First-principles data

Calculations on tetragonal Na2FeCdAs2 (P-4m2, tetragonal) (FM ordering) with r²SCAN yield a DOS near E_F (about ±0.4 eV) of 0.372 states/eV per atom, a spin polarization P close to the Fermi level of -65.63 % and a highest spin moment of any atom of 3.287 Bohr magnetons. Calculations on monoclinic AuCu3Sn4 (C2, monoclinic) (ε_biax = +1% in the (001) plane) with r2SCAN+rVV10 yield a DOS near E_F (about ±0.4 eV) of 0.313 states/eV per atom.